Relaxed structures from a DFT study of Si3H8 adsorbed on Si-terminated TaSi2(10-12) precovered with 15.7 F per nm²

They can include metastable forms and reference structures, such as a clean host or a free molecule. Learned potentials proposed many of the starting structures, and made any amorphous part.

A slab (F24Si60Ta27), relaxed in rev-vdW-DF2 with the first 45 atoms held:
111
Lattice="14.3049 0 0 -4.6427 10.6756 0 0 0 27.5" pbc="T T F"
Si 10.787 1.638 6
Si 6.519 2.264 6.038
Si -0.298 5.197 6
Si 9.74 5.822 6.038
Si 2.923 8.755 6
Si -1.344 9.381 6.038
Si 13.721 0.529 6.488
Si 2.636 4.087 6.488
Si 5.857 7.646 6.488
Ta 8.317 0.564 6.88
Si 4.068 1.101 6.86
Ta 11.538 4.123 6.88
Si 7.289 4.66 6.86
Ta 0.454 7.681 6.88
Si 10.509 8.218 6.86
Ta 0.257 3.004 7.31
Ta 3.478 6.563 7.31
Ta 6.698 10.121 7.31
Ta 1.67 0.107 7.74
Ta 4.891 3.665 7.74
Ta 8.112 7.224 7.74
Si 9.069 3.049 7.759
Si -2.015 6.607 7.759
Si 1.205 10.166 7.759
Si 12.182 1.921 8.132
Si 1.098 5.48 8.132
Si 4.319 9.038 8.132
Si 6.761 2.045 8.581
Si 2.493 2.671 8.62
Si 9.981 5.604 8.581
Si 5.714 6.229 8.62
Si -1.103 9.162 8.581
Si 8.935 9.788 8.62
Si 9.695 0.936 9.069
Si -1.389 4.494 9.069
Si 1.831 8.053 9.069
Si 0.042 1.508 9.442
Si 3.263 5.067 9.442
Si 6.483 8.625 9.442
Ta 4.291 0.971 9.461
Ta 7.512 4.53 9.461
Ta 10.733 8.088 9.461
Ta 10.536 3.411 9.891
Ta -0.548 6.97 9.891
Ta 2.672 10.528 9.891
Ta 11.944 0.516 10.315
Ta 0.85 4.052 10.269
Si 8.262 7.017 10.314
Ta 4.107 7.644 10.336
Si 5.053 3.448 10.37
Si -2.813 10.551 10.353
Si 8.152 2.363 10.688
Si 11.378 5.907 10.704
Si 0.295 9.458 10.71
Si 1.717 6.63 11.126
Si 9.211 9.616 11.15
Si 2.761 2.464 11.201
Si 4.928 10.158 11.216
Si 12.794 3.109 11.294
Si 6.003 6.023 11.328
Si 5.703 1.32 11.685
Si 8.801 4.948 11.664
Si -2.223 8.467 11.655
Ta 0.329 1.364 11.973
Si 10.341 1.873 12.017
Ta 3.543 4.97 12.027
Si -0.789 5.449 12.046
Ta 6.814 8.507 11.979
Si 2.475 9.014 12.171
Ta 3.332 0.213 12.413
Ta 9.755 7.354 12.405
Ta 6.598 3.736 12.492
Ta 8.002 0.862 12.846
Si 1.219 4.333 12.819
Ta 0.061 7.917 12.78
Ta 11.124 4.603 12.885
Si 4.253 7.542 13.024
Si 12.34 0.943 13.063
F 7.924 7.562 13.448
Si 8.963 3.266 13.541
F 7.195 10.032 13.588
Si 0.969 10.239 13.611
F 0.752 2.955 13.693
Si 2.082 6.569 13.774
Si 3.948 3.378 14.049
Si -3.848 10.506 14.037
F 3.302 1.796 14.072
F 10.252 6.232 14.072
F 9.97 8.896 14.101
F 5.492 2.726 14.279
F -2.227 10.141 14.374
F -1.111 7.27 14.548
F 8.558 0.323 14.582
Si 11.721 2.657 14.648
Si -1.587 5.609 14.802
Si 7.168 4.812 14.982
F 1.116 10.673 15.159
F 8.702 3.917 15.285
F -0.148 5.055 15.256
Si 4.684 8.106 15.294
F 2.264 6.266 15.351
F 0.329 0.324 15.479
F 3.532 3.785 15.528
F 7.699 6.213 15.517
F 10.536 2.025 15.553
F 5.91 9.051 15.611
F 12.929 2.739 15.706
F 4.992 6.694 15.958
F 3.398 8.714 15.989
F 6.357 4.205 16.212
F -2.376 5.826 16.172
